Within PBE+D3(BJ), MoReS₄ in #164 (at 4 GPa) is found to have a ΔV/V_0 of -5.779 %.
Within GGA-PBEsol, PbTi2SiO8 in P3m1 (at 4 GPa) is found to have a ΔV/V_0 of -3.896 %.
Zn₃InAlO₆ in #160 (at 9 GPa) was studied in GGA-PBEsol, where its ΔV/V_0 equals -5.559 %.
Within GGA-PBE, CdSiN₂ in #160 (at 16 GPa) is found to have a ΔV/V_0 of -9.181 %.
Ba₃TiO₅ in #140 (at 4 GPa) was studied in GGA-PBE, where its ΔV/V_0 equals -5.203 %.
Cd₃BiNAs₂ in #187 (at 4.5 GPa) was studied in r²SCAN, where its ΔV/V_0 equals -6.417 %.
Within GGA-PBE, Pb2HfZrO6 in P4/mmm (at 16 GPa) is found to have a ΔV/V_0 of -7.945 %.
GeC in #194 (at 1.5 GPa) was studied in r2SCAN+D3(BJ), where its ΔV/V_0 equals -4.620 %.
NaLiNbO2 in P3m1 (at 2.5 GPa) was studied in GGA-PBE, where its ΔV/V_0 equals -3.987 %.
Sc3InAl2N6 in P3m1 (at 6 GPa) was studied in GGA-PBEsol, where its ΔV/V_0 equals -2.569 %.
PbSi₇C₈ in #156 (at 20 GPa) was studied in GGA-PBEsol, where its ΔV/V_0 equals -8.115 %.
Within GGA-PBE, Cd2SnSe2Te in P3m1 (at 3 GPa) is found to have a ΔV/V_0 of -5.009 %.